Computed values

r²SCAN gives a defect pair of scandium-site aluminum and oxygen-site fluorine in cubic Sc2O3 (charge state +1, at the Sc site with 6 O neighbors at 2.12 Å) (remark: such values missed their lab check, which had only other elements) an initial-state Sc 2p binding-energy shift from the perfect crystal (mean over 2 atoms 2.6 Å from the defect's centre) of 0.43 eV, an initial-state Sc 2p binding-energy shift from the perfect crystal (one atom 3.0 Å from the defect's centre) of 0.35 eV and an initial-state Sc 2p binding-energy shift from the perfect crystal (mean over 2 atoms 4.0 Å from the defect's centre) of 0.22 eV.